| compound | space group | system | method | result |
|---|---|---|---|---|
| ZrTi3Co4Sb4 | P-43m | - | PET-OMat-S (machine-learned potential) | average volume per atom 18 A^3/atom |
| GaAl3P2Sb2 | R3m | (11-20) slab, 8.3 Å slab | DFT (PBE) | surface energy σ 0.5 J/m2 |
| MgSn2ZnO4 | P4/mmm | - | RPBE | average volume per atom 14 A^3/atom |
| Cd2ZnTe3 | P3m1 | (11-20) surface, 6.7 Å film | PW91 | conduction band minimum below the vacuum level 3.5 eV |